Computed values

Crystal  Symmetry  Method  Remark  E_f [eV/atom]
Co₂AgAl₄  R-3m, no. 166  optB86b-vdW  doubtful: it includes the strain energy of another functional's geometry  -0.19
MgCd₂Zn₃S₆  P31m, no. 157  DFT-HSE06  -  -0.95
La₂YIn₃Te₆  C2/m, no. 12  r2SCAN+SOC  doubtful: it includes the strain energy of another functional's geometry  -1.21
PdCrO₄  I4₁md, no. 109  DFT-PBEsol  -  -1.19
In4Ga4As5Sb3  Amm2  MACE-MPA-0 (machine-learned potential)  -  -0.21
CoPdNi5  R3m  PET-OMat-S (machine-learned potential)  -  0.05
Zr₆AlGa₂N₃  C2/m, no. 12  MS1  -  -1.14
RbPt₂Se₃  R-3m, no. 166  PET-OMat-S+D3(BJ) (machine-learned potential)  -  -0.58